Compound & Space group & System & Functional & Remark & Change in the relaxed work of separation per Ti atom (its segregation energy from the crystal to the new surface, negative if it embrittles) [eV] & Relative change in the relaxed work of separation (from the pure crystal's) [%] \\
\hline
Mo & Im-3m & cleavage through a sheet of Ti on Mo sites in the (100) plane, 2.52 Ti per nm² or 1 per 4 primitive cells of the plane, neutral cell, cut between atomic planes 1.58 Å apart & RPBE on rescaled r²SCAN geometries & the same calculation in r2SCAN missed its lab check; may be of another magnetic state & -0.07 & -0.5 \\